DFT results

otherwise H-covered Ge(001)-2×1, reaction Si2H5* + H* → SiH2* + SiH4(g) (elimination from an adsorbed fragment; the group's SiH3 leaves with the other site's H, and its Si atom bonds to that site) at neighbouring atoms of two dimers in one row (Ge-Si2H5 and Ge-H), 2.56 nm² cell | HSE06-D3(BJ)//r²SCAN+rVV10 (remark: not checked against measurements; a lower path may exist) | forward reaction barrier, Ea,fwd 2.48 eV | energy barrier of the reverse surface reaction, from adsorbed products 1.56 eV
TiN(100) clean surface, reaction SiH3* → SiH2* + H* (further dissociation; following SiH3(NiPr2) → SiH3* + NiPr2*; the grafted Si is bonded to no atom of the surface), 1.16 nm² supercell | RPBE//r²SCAN+rVV10 (remark: not checked against measurements) | forward reaction barrier, Ea,fwd 1.24 eV | reverse barrier 0.52 eV